r2SCAN+rVV10 predicts that a free-standing (010) film of 3 cation layers cut from monoclinic (P21/c) Hf0.5Zr0.5O2 (Hf and Zr in alternate planes, bare) (remark: not checked against measurements; it may have no barrier to the lower form; only metastable) has an absolute in-plane polar displacement of the cations with respect to the anions at mid-film of 0.084 Å and a magnitude of the relative cation–anion displacement along the surface normal in the middle of the slab of 0.006 Å.
r2SCAN+rVV10 gives a free-standing ZrO2 slab (parent phase: monoclinic P21/c, orientation: (-101), cation layers: 8) (clean surface) (remark: not checked against measurements) an absolute in-plane polar displacement of the cations with respect to the anions at mid-film of 0.040 Å and a magnitude of the relative cation–anion displacement along the surface normal in the middle of the slab of 0.000 Å.
r2SCAN+rVV10 predicts that a free-standing (-101) film of 8 cation layers cut from monoclinic (P21/c) HfO2 (at +1.5% biaxial strain, bare) (remark: not checked against measurements) has an absolute in-plane polar displacement of the cations with respect to the anions at mid-film of 0.042 Å and a magnitude of the relative cation–anion displacement along the surface normal in the middle of the slab of 0.000 Å.